Calculations on hexagonal RbAgPo in No. 194 with r2SCAN+rVV10 yield an effective mass of holes in the a–b plane of 0.23 m0 and an effective mass of holes in the c direction of 3.0 m0.
With r2SCAN meta-GGA, we obtain for monoclinic Cu₂GaAlSe₂S₂ in No. 5 an effective mass of holes in the b direction of 0.85 m0, a mh* (14° from c*) of 1.1 m0 and an effective hole mass along a direction 14° from the a axis of 1.3 m0.
Calculations on monoclinic Na₃SmDy₂Se₆ in No. 12 with r2SCAN+rVV10 yield a m*h,a of 0.62 m0, an effective mass of holes in the b direction of 0.62 m0 and an out-of-plane hole effective mass (⊥ ab) of 2.2 m0.
With r2SCAN meta-GGA, we obtain for orthorhombic Li₂AlF₅ in No. 63 an effective mass of holes in the b direction of 3.2 m0, an effective mass of holes in the c direction of 8.4 m0 and a m*h,a of 26 m0.
Calculations on orthorhombic Na₂YCl₅ in No. 63 with r2SCAN+rVV10 yield an effective mass of holes in the c direction of 1.2 m0, an effective mass of holes in the b direction of 4.0 m0 and a m*h,a of 24 m0.
With r2SCAN meta-GGA, we obtain for monoclinic RhNbO₄ in No. 13 an effective mass of holes in a direction inclined at 21° to [101] of 0.87 m0, an effective mass of holes in the b direction of 1.9 m0 and an effective mass of holes in a direction inclined at 14° to [101̄] of 8.4 m0.
With r2SCAN+rVV10, we obtain for FrLi2As in Pmmn a m*h,a of 0.28 m0 and an effective mass of holes in the b direction of 0.83 m0.
Calculations on K2Cu(CO3)2 in Fdd2 with r2SCAN meta-GGA yield an effective mass of holes in the b direction of 5.2 m0, a m*h,a of 29 m0 and an effective mass of holes in the c direction of 41 m0.
Calculations on TlCuPSe3 in P21/c with r2SCAN meta-GGA yield a valence-band hole effective mass at an angle of 12° to c of 2.1 m0, an effective mass of holes in the b direction of 2.5 m0 and a valence-band hole effective mass at an angle of 12° to the reciprocal axis a* of 3.2 m0.
With r2SCAN+rVV10, we obtain for C10H12FNO3 in P21 an effective mass of holes in the b direction of 4.0 m0 and a m*h,a of 21 m0.
Calculations on Cu2HgO4 in I41/a with r2SCAN meta-GGA yield an effective mass of holes in the a–b plane of 5.1 m0 and an effective mass of holes in the c direction of 2.7 m0.
Calculations on La2NiTiO6 in P21/c with r2SCAN+U yield an effective mass of holes in the b direction of 6.1 m0, a mh* (15° from c*) of 6.6 m0 and an effective hole mass along a direction 15° from the a axis of 7.7 m0.
Calculations on monoclinic Li₃ScBr₄Cl₂ in No. 5 with r2SCAN meta-GGA yield an effective hole mass mh parallel to [101] of 0.95 m0, an effective mass of holes in the b direction of 3.6 m0 and an effective hole mass mh parallel to [101̄] of 6.4 m0.
Calculations on tetragonal ThPaSbN₂ in No. 107 with r2SCAN meta-GGA yield an effective mass of holes in the a–b plane of 0.28 m0 and an effective mass of holes in the c direction of 1.6 m0.
Calculations on trigonal BaSn(AsO₄)₂ in No. 147 with r2SCAN meta-GGA yield an effective mass of holes in the a–b plane of 2.8 m0 and an effective mass of holes in the c direction of 2.1 m0.
Calculations on rhombohedral Ba₂Hf₇O₁₆ in No. 148 with r2SCAN meta-GGA yield an effective mass of holes in the a–b plane of 2.6 m0 and an effective mass of holes in the c direction of 15 m0.
Calculations on triclinic Li₂Ca₄Si₄O₁₃ in No. 2 with r2SCAN meta-GGA yield a m*h,a of 16 m0.
With r2SCAN+U, we obtain for trigonal Na₅Cr(PO₄)₂F₂ in No. 147 an effective mass of holes in the a–b plane of 25 m0.
Calculations on HgRh(SO4)2 in P-1 with r2SCAN meta-GGA yield a mh* (26° from b) of 6.2 m0, an effective mass of holes in a direction inclined at 18° to [11̄1] of 8.8 m0 and an effective mass of holes in a direction inclined at 20° to [111̄] of 21 m0.
Calculations on triclinic C₁₉H₁₄F₃N₃ in No. 2 with r2SCAN+rVV10 yield an effective mass of holes in a direction inclined at 14° to [11̄1̄] of 8.3 m0 and an effective mass of holes in a direction inclined at 11° to [111̄] of 19 m0.
With r2SCAN+rVV10, we obtain for NaICl2 in R-3m an effective mass of holes in the a–b plane of 1.5 m0 and an effective mass of holes in the c direction of 5.2 m0.
Calculations on monoclinic Cs₂PuO₂Br₄ in No. 12 with r2SCAN+rVV10 yield an effective mass of holes in a direction inclined at 22° to [101] of 1.2 m0, an effective mass of holes in the b direction of 1.8 m0 and an effective mass of holes in a direction inclined at 15° to [101̄] of 6.1 m0.
With r2SCAN meta-GGA, we obtain for Na2Pb2Ge2O7 in P-3 an effective mass of holes in the a–b plane of 3.1 m0 and an effective mass of holes in the c direction of 1.4 m0.
Calculations on SrZrCl6 in R-3 with r2SCAN+rVV10 yield an effective mass of holes in the a–b plane of 8.4 m0 and an effective mass of holes in the c direction of 5.7 m0.
With r2SCAN meta-GGA, we obtain for monoclinic Sn₃B₄O₉ in No. 14 an effective mass of holes in the b direction of 0.78 m0, a valence-band hole effective mass at an angle of 20° to the reciprocal axis a* of 1.7 m0 and a valence-band hole effective mass at an angle of 20° to c of 3.9 m0.
With r2SCAN+rVV10, we obtain for triclinic C₁₅H₁₅N₅O₂ in No. 2 an effective mass of holes in a direction inclined at 10° to [11̄1̄] of 2.5 m0, a valence-band hole effective mass at an angle of 19° to the reciprocal axis a* of 13 m0 and an effective mass of holes in a direction inclined at 15° to [011̄] of 26 m0.
With r2SCAN meta-GGA, we obtain for monoclinic Na₃Ho₂BiO₆ in No. 12 a valence-band hole effective mass at an angle of 6° to the reciprocal axis a* of 2.5 m0, an effective mass of holes in the b direction of 3.0 m0 and a valence-band hole effective mass at an angle of 6° to c of 8.9 m0.
Calculations on Rb2AgBiF6 in P21/c with r2SCAN meta-GGA yield an out-of-plane hole effective mass (⊥ ab) of 0.75 m0, an effective mass of holes in the b direction of 1.6 m0 and a m*h,a of 1.6 m0.
Calculations on monoclinic C₁₂H₁₃F₃N₂O₄ in No. 4 with r2SCAN+rVV10 yield an effective hole mass along a direction 15° from the a axis of 11 m0, an effective mass of holes in the b direction of 13 m0 and a mh* (15° from c*) of 19 m0.
With r2SCAN+rVV10, we obtain for tetragonal LiLaCl₄ in No. 88 an effective mass of holes in the a–b plane of 7.9 m0 and an effective mass of holes in the c direction of 2.5 m0.
With r2SCAN+U, we obtain for monoclinic Cs₂RbCrO₄ in No. 5 a mh* (11° from c*) of 5.2 m0, an effective mass of holes in the b direction of 10 m0 and an effective hole mass along a direction 11° from the a axis of 12 m0.
With r2SCAN+rVV10, we obtain for orthorhombic BaCl₂ an effective mass of holes in the b direction of 1.9 m0, a m*h,a of 2.2 m0 and an effective mass of holes in the c direction of 4.4 m0.